Calculated properties

reduced-density amorphous InGaZnO4 (ρ = 4.75 g cm⁻³), O atom (bonded to 1 In and 2 Ga; 3.48 Å from the defect) at interstitial H (charge -1; as a hydroxyl; nearest metals Ga at 2.4 Å, In at 2.5 Å, In at 2.6 Å, In at 2.8 Å and Ga at 3.0 Å) / LAK on r2SCAN geometries (remark: such values missed their lab check; a learned potential made the glass; it may ionize in a larger cell; metals trap two of the electrons, and in HSE06 such forms are almost never as stable as charge +1) / C_Q (e²qQ/h) of ¹⁷O 3.97 MHz